DFT results

Calculations on P at the Σ17 (530)/[001] STGB of body-centered cubic Mo (areal solute density 1/0.87 nm⁻²) with DFT (r2SCAN) (remark: not checked against measurements) yield a free surface segregation energy E_seg (bulk Mo substitutional reference, most stable site on either fracture surface, exothermic negative) of -3.39 eV.